DFT results

crystal	system	functional	remark	initial-state Ge 2p ΔBE referenced to the defect-free host (1 atom, distance to defect center 2.4 Å, algebraic minimum over 2 nonequivalent sites at that distance) [eV]	mean Ge 2p BE shift vs. defect-free bulk in the initial-state approximation (2 atoms 2.4 Å from the defect centre, higher-valued of 2 groups at this distance) [eV]	Ge 2p XPS binding energy shift from the pristine host (initial-state approximation, one atom 2.5 Å away from the defect center) [eV]	initial-state Ge 2p core-level binding-energy shift relative to the perfect crystal, averaged over 4 atoms 3.9 Å from the defect center [eV]	initial-state Ge 2p ΔBE referenced to the defect-free host (1 atom, distance to defect center 4.0 Å, algebraic minimum over 2 nonequivalent sites at that distance) [eV]	mean Ge 2p BE shift vs. defect-free bulk in the initial-state approximation (4 atoms 4.0 Å from the defect centre, higher-valued of 2 groups at this distance) [eV]
alpha-germanium	Au at a substitutional site, at the measured lattice, charge -1	r2SCAN	such values missed their lab check; the ground state's spin is unsure; one k-point can split like atoms by about 0.3 eV	-0.77	-0.60	-0.22	-0.16	-0.39	-0.33